{"formula": "Li4Cu3FeO8", "sg": "R-3m", "xc": "r2SCAN+U", "me* [m₀]": 1.50}
{"formula": "SnSb2F8", "sg": "C2/m", "xc": "r2SCAN+rVV10", "me* [m₀]": 1.50}
{"formula": "Fr2ThF6", "sg": "Immm", "xc": "r²SCAN", "me* [m₀]": 0.46}
{"formula": "KCuTe", "sg": "P-6m2", "xc": "r2SCAN+rVV10", "me* [m₀]": 0.20}
{"formula": "wurtz-stannite AgCd2GaS4", "xc": "r²SCAN", "me* [m₀]": 0.18}
{"formula": "BaSm2ZnO5", "sg": "Pnma", "xc": "r²SCAN", "me* [m₀]": 1.20}
{"formula": "LiAgCu2Br4", "sg": "I-42m", "xc": "r2SCAN+rVV10", "me* [m₀]": 0.28}
{"formula": "AcNF", "sg": "C2/m", "xc": "r²SCAN", "me* [m₀]": 0.97}
{"formula": "NdIBr2", "sg": "C2/m", "xc": "r2SCAN+rVV10", "me* [m₀]": 0.91}
{"formula": "RbKMgH4", "sg": "Cmcm", "xc": "r²SCAN", "me* [m₀]": 0.49}
{"formula": "NaAgGeBr4", "sg": "Imma", "xc": "r2SCAN+rVV10", "me* [m₀]": 0.51}
{"formula": "RbAuNpSe3", "sg": "Cmcm", "xc": "r2SCAN+rVV10", "me* [m₀]": 4.70}